DFT results

| formula | symmetry | theory | computed smallest direct gap [eV] |
|---|---|---|---|
| CF4 | Cmc21 | MS2 | 9.914 |